| Formula | System | Functional | Remark | Result |
|---|---|---|---|---|
| reaction AlH2(Cp)* → AlH2* + (Cp)* on Al-terminated Al3Ti(110) | - | rev-vdW-DF2 | this method missed its lab check; the saddle is mainly another motion than the bond's breaking | forward activation barrier from the adsorbed reactant 0.79 eV; apparent activation energy relative to the gas-phase reactant -1.47 eV |
| CH$_{3}$CCH$_{2}$* dissociation to CH$_{2}$CCH$_{2}$* + H* on the RhAl(110) surface exposing both Al and Rh | - | r2SCAN+rVV10//rev-vdW-DF2 | the same calculation in rev-vdW-DF2 missed its lab check | forward activation barrier from the adsorbed reactant 0.41 eV |
| CHCCHO(ads) → CHCCO(ads) + H(ads) on the Cu(111) surface | - | r2SCAN+rVV10//rev-vdW-DF2 | the same calculation in rev-vdW-DF2 missed its lab check | forward activation barrier from the adsorbed reactant 1.28 eV; apparent activation energy relative to the gas-phase reactant -1.04 eV |
| the reaction Mo(C6H6)* → Mo* + C6H6* on Mo(110) precovered with 4.5 CN per nm² | 1.12 nm² cell | rev-vdW-DF2 | this method missed its lab check on clean surfaces' barriers; the layer rearranges into a higher form than its reference, and a lower one may exist; only an estimate, as no saddle converged | forward activation barrier from the adsorbed reactant 2.55 eV; reverse barrier referenced to the products adsorbed separately 2.12 eV |
| cyclo[C(CHCH$_{3}$)CCHCHCH]* + * → cyclo[C(CCH$_{3}$)CCHCHCH]* + H* on NiSi(111) (Ni/Si-terminated) | - | optB88-vdW//rev-vdW-DF2 | the same calculation in rev-vdW-DF2 missed its lab check | forward activation barrier from the adsorbed reactant 1.12 eV |
| the reaction RuCp(CO)2* → RuCp(CO)* + CO* on Ru(0001) | - | r2SCAN+rVV10//rev-vdW-DF2 | the same calculation in rev-vdW-DF2 missed its lab check | forward activation barrier from the adsorbed reactant 0.34 eV |
| elementary step SiICH3* + * → SiCH3* + I* on Mo3Si(110) with Si termination | - | r2SCAN+rVV10//rev-vdW-DF2 | the same calculation in rev-vdW-DF2 missed its lab check | forward activation barrier from the adsorbed reactant 0.09 eV |
| elementary step Rh(CH$_{2}$CHCH$_{2}$)$_{3}$* → Rh(CH$_{2}$CHCH$_{2}$)$_{2}$* + CH$_{2}$CHCH$_{2}$* over Rh(111) in the presence of 3.8 preadsorbed NH species per nm² | periodic surface cell of 1.57 square nanometres | rev-vdW-DF2 | this method missed its lab check on clean surfaces' barriers; only an estimate, as no saddle converged | forward activation barrier from the adsorbed reactant 0.47 eV |